Simulation summary

orthorhombic NiSi (Pnma, #62), defect complex of Ge_Si with off-centre O_Ni, MnP type structure, 96-site supercell
functional: PBEsol on rescaled r2SCAN geometries
remark: not checked against measurements; may include binding to the vacancy beside O; only an order of magnitude, with no vibrational entropy
log₁₀ K_pair at 100 °C (dilute-limit equilibrium ratio of pair concentration to the product of isolated-solute concentrations, all per host atom): 4.0
log₁₀ K_pair at 400 °C (dilute-limit equilibrium ratio of pair concentration to the product of isolated-solute concentrations, all per host atom): 2.5

SiO2(101) (α-cristobalite, single SiOH: 4.9 nm⁻²), C atom (in C6H13O3V; bonded to 3 H and C; C-C 1.52 Å; one of 2 alike) of the adsorbed product of the step O-VO(OiPr)2* + H → O-VO(OiPr)(OCMe2)* + H2 (earlier: VO(OiPr)3 binds at O-H and loses OiPr as iPrOH), coverage 0.61 per nm²
functional: PBEsol ΔSCF on r2SCAN+rVV10 geometries
remark: its lab check passed, but had no case like this; the product may have lower forms
binding energy Eb of the carbon 1s level with respect to the vacuum level of the surface without adsorbates (calibrated to one measured line): 289.78 eV

2H-AlN, B substituting for Al paired with Ca substituting for Al (B_Al–Ca_Al), charge -1, Cs symmetry, local vibrational mode: the 3rd highest of 3, mostly of atoms other than the defect's B, in a phonon gap
functional: r2SCAN meta-GGA
fractional contribution to the mode's kinetic energy from the larger contributor of 2 nitrogen atoms 1.57 Å from the defect's boron: 0.33
mode kinetic energy fraction on N at 1.57 Å from the defect B atom (lower value of 2 such neighbors): 0.23
normalized kinetic energy distribution (KED) weight in the mode for a neighboring N atom 1.45 Å away from the defect's B: 0.02

cubic ZrC (Fm-3m, #225), vacancy-assisted Si migration, on C's site, paired with a vacancy of C
functional: PBEsol on r2SCAN geometries
remark: the same calculation in r2SCAN missed its lab check
Ea for diffusion at constant cv: 2.44 eV

rhombohedral AlF3, Li substituting for Al (Li_Al)
functional: DD-RSH-CAM
remark: this charge state isn't settled
nearest-neighbour Li–F distance, charge state -1: 1.71 Å
displacement of Li from the lattice site in charge state -1: 0.29 Å
nearest-neighbour Li–F distance, charge state -2: 1.90 Å
displacement of Li from the lattice site in charge state -2: 0.01 Å

baddeleyite (ZrO2), C substituting for O paired with Sc substituting for Zr (C_O–Sc_Zr), charge 0, spin 1/2, on the O site with 3 Zr at a mean 2.09 Å, about C1 symmetry
functional: DD-PBE0 on HSE06 geometries
remark: this charge is never the stable one
total spin population on the C atoms: 0.63 electrons
total spin population on the O atoms: 0.23 electrons
total spin population on the Sc atoms: 0.05 electrons
total spin population on the Zr atoms: 0.09 electrons

rock salt MgO, Li substituting for Mg paired with Sc substituting for Mg (Li_Mg–Sc_Mg), charge +1, spin 1/2, about Cs symmetry, nucleus: Sc with 6 O at 2.06 to 2.13 Å, part of the defect, 3.6 Å from the atom with the most spin
functional: DD-PBE0 on HSE06 geometries
remark: transition-metal guests' couplings missed their lab check; HSE06, which gave the structure, may spread the hole too far
scandium-45 isotropic hyperfine constant: -0.59 MHz
anisotropic hyperfine constant b of ⁴⁵Sc (A∥ = a + 2b): 0.34 MHz

CH3 adsorbed on the (111) face of iridium with an existing adlayer of 3.1 acac/nm², 1.61 nm² cell, acac: acetylacetonate
functional: rev-vdW-DF2
remark: the layer rearranges into a higher form than its reference, and a lower one may exist; the layer has a lower arrangement that the search missed; the search may have missed a lower arrangement of the layer
shortest C–Ir bond length between adsorbate and surface: 2.12 Å
C–H bond length in the adsorbate: 1.10 Å